{"compound": "monoclinic MnRuI6", "space_group": "C2/m, No. 12", "method": "r2SCAN+rVV10", "I-site bond length averaged over the 2 nearest neighbours [Å]": 2.782}
{"compound": "monoclinic SrHOI", "space_group": "C2/m, No. 12", "method": "r2SCAN", "I-site bond length averaged over the 2 nearest neighbours [Å]": 3.107}